scalar-relativistic r2SCAN run on isolated neutral Lu–Ta diatomic system, lowest-energy state found, classical scattering from the repulsive branch, Ta incident on Lu at rest, as a function of laboratory energy (remark: not checked against measurements) finished: S_n at 203 eV = 509 eV Å², S_n at 610 eV = 1030 eV Å², S_n at 2034 eV = 2100 eV Å², S_n at 6103 eV = 3760 eV Å²